DFT results

compound, space group, case, theory, volume per atom [Å³/atom]
WSiC2, No. 186, -3.6% equibiaxial strain in (10-10), DFT-PBE, 11.3